First-principles data

At the LAK on r²SCAN geometries level, a Zn atom (bonded to 3 O; to 4 O without the defect; 2.94 Å from the defect) at interstitial H (charge -1; as H on metal; nearest metals Zn at 1.7 Å, In at 1.9 Å, Zn at 2.9 Å, Zn at 3.4 Å and Ga at 3.5 Å) in amorphous In-Ga-Zn oxide (In:Ga:Zn = 2:1:3) (remark: such values missed their lab check; a learned potential made the glass; usually not the lowest form at this charge; includes a lasting rearrangement of the glass) shows a C_Q (e²qQ/h) of ⁶⁷Zn of 55.0 MHz.